| formula | space group | functional | average plasma frequency [eV] |
|---|---|---|---|
| B4CrW2 | Immm | r²SCAN, from the Fermi surface | 3.54 |
| Ag7O8 | Fm-3m | r²SCAN, from the Fermi surface | 2.39 |
| CClY | C2/m | r²SCAN+rVV10, from the Fermi surface | 3.96 |
| CCd2Th3 | Cmmm | r²SCAN, from the Fermi surface | 3.59 |
| BaPPd | P-6m2 | r²SCAN, from the Fermi surface | 4.48 |
| L12 FePt3 | - | r²SCAN, from the Fermi surface | 4.21 |
| Se6Ta2Ti | P-31m | r²SCAN, from the Fermi surface | 3.87 |
| LiO4Ti3 | Pm-3m | r²SCAN, from the Fermi surface | 5.35 |
| Hf4RaS8 | R3m | r²SCAN, from the Fermi surface | 2.89 |
| CsRuSb3Zr3 | P63/m | r²SCAN+rVV10, from the Fermi surface | 2.17 |
| TeZr3 | I-4 | PBEsol, from the Fermi surface | 1.38 |
| Y5Rh3 | P63/mcm | r²SCAN, from the Fermi surface | 2.36 |